DFT results

- InGaZnO4 (amorphous, low density, 4.75 g/cm³), O atom (bonded to 2 In and 2 Zn; 3.27 Å from the defect) at an O vacancy holding one H (charge +1; as H on metal; the missing O was bonded to 3 In; nearest metals In at 2.0 Å, In at 2.2 Å, In at 2.3 Å, Ga at 3.2 Å and Zn at 3.6 Å): LAK on r2SCAN geometries (remark: such values missed their lab check; a learned potential made the glass) electric quadrupole coupling constant C_Q of the O-17 nucleus -2.90 MHz
- amorphous multicomponent oxide with In, Ga and Zn cations in a mole ratio of 1:1:2, O atom (of a hydroxyl; neighbours Zn at 2.03 Å (which has 5 O), Zn at 2.07 Å (4 O), In at 2.48 Å (6 O); H at 0.970 Å; 0.97 Å from the defect) at interstitial H (charge -1; as a hydroxyl; nearest metals Zn at 2.4 Å, Zn at 2.5 Å, Zn at 2.6 Å, In at 2.8 Å and Zn at 3.1 Å): r2SCAN (remark: such values missed their lab check; a learned potential made the glass; it may ionize in a larger cell; metals trap two of the electrons, and in HSE06 such forms are almost never as stable as charge +1) electric quadrupole coupling constant C_Q of the O-17 nucleus -6.35 MHz, asymmetry η_Q of the quadrupole coupling tensor 0.37